{"compound": "(100)-oriented Sc₄AsS₃ surface", "space_group": "I4/mmm", "system": "13.1 Å thick layer", "method": "BEEF-vdW", "remark": "doubtful", "DOS near E_F (about ±0.2 eV) [states/eV per atom]": 0.605}
{"compound": "(100)-oriented Mo₃CoNi₂Si₃ surface", "space_group": "Imm2", "system": "3.7 Å thick layer", "method": "DFT (PBEsol)", "work function φ [eV]": 4.62}
{"compound": "Sc2Rh4ZnGa", "space_group": "P4/mmm", "system": "neutral Rh-on-Ga antisite, 32-atom cell", "method": "DFT (r2SCAN)", "DOS near E_F (about ±0.4 eV) [states/eV per atom]": 0.485}
{"compound": "Zr₃GeO₈", "space_group": "I4̄2m", "system": "Ir on the Ge site (Ir_Ge), 1 out of 4", "method": "DFT (r2SCAN)", "substitutional energy [eV]": 5.37}
{"compound": "palmierite-type Ba3Nb2O8", "space_group": "R-3m", "system": "Zr substituting for Ba (4-fold site), 1 in 6", "method": "PBEsol+DMFT", "maximum long-time d-shell magnetic moment in the paramagnetic phase [μB]": 0.673, "largest equal-time local magnetic moment of any d shell [μB]": 1.598}
{"compound": "wolframite-type InVO₄", "system": "Cu on the In site (Cu_In), 1 out of 4", "method": "DFT (r2SCAN)", "total magnetization of the cell [μB]": 2, "highest spin moment of any atom [μB]": 0.943}
{"compound": "Mg6SiCTe2", "space_group": "Fm-3m", "method": "DFT (PBEsol)", "formation energy from the elements [eV/atom]": -0.26}
{"compound": "GeSb2SeTe3", "space_group": "Cm", "system": "In substituting for Ge (next to 3 Te), 1 in 6", "method": "rVV10", "a [Å]": 7.434, "length of lattice vector b [Å]": 4.309, "lattice parameter c [Å]": 27.61, "average distance from the impurity site to the 3 nearest atoms [Å]": 2.988, "per-atom volume change ΔV/V_0 [%]": 0.476}
{"compound": "TiNbMoAl", "space_group": "P4mm", "method": "r2SCAN+D3(BJ)-ATM+SOC", "formation energy from the elements [eV/atom]": -0.31}
{"compound": "Zr₂Si", "space_group": "I4/mcm", "method": "r2SCAN+rVV10", "DOS near E_F (about ±0.4 eV) [states/eV per atom]": 0.511}
{"compound": "NiAu₄Zn₃", "space_group": "P4/mmm", "system": "neutral Au vacancy (V_Au) (next to 6 Au and 8 Zn), 32-atom supercell", "method": "HISS", "DOS near E_F (about ±0.4 eV) [states/eV per atom]": 0.261}
{"compound": "Li₂PbSnS₂Se₂", "space_group": "P2", "method": "DD-RSH-CAM", "theoretical band-gap energy [eV]": 2.64}
{"compound": "ScAu₈Ag₂", "system": "film, in (100) orientation,, approximately 14 Å thick, indexed in the ordered unit cell, with Cu on the outermost Ag sites", "method": "DFT (r2SCAN)", "work function φ [eV]": 4.59}
{"compound": "Ni₄Hg₃Ge", "space_group": "Fmmm", "method": "DFT (r2SCAN)", "cell volume per atom [Å³ per atom]": 14.6}
{"compound": "ilmenite-type ZnSiO3", "space_group": "R-3", "system": "Ge substituting for Si, 1 in 8", "method": "hybrid DFT (HSE06)", "a [Å]": 4.772, "lattice parameter c [Å]": 13.83, "average distance from the impurity site to the 6 nearest atoms [Å]": 1.880, "per-atom volume change ΔV/V_0 [%]": 1.308}
{"compound": "ordered Mg₀.₃₇₅Cd₀.₅Zn₀.₁₂₅O", "space_group": "Pmm2", "system": "neutral Cd vacancy (V_Cd) (site 2 of 3), 32-atom supercell, referenced to the pure elements", "method": "AM05", "remark": "doubtful: it includes the strain energy of another functional's geometry", "defect formation enthalpy ΔH_f [eV]": 3.91}